{"formula": "tetragonal CeNi₂P₂", "sg": "I4/mmm", "xc": "GGA-PBEsol", "calculated E_gap [eV]": 0.0}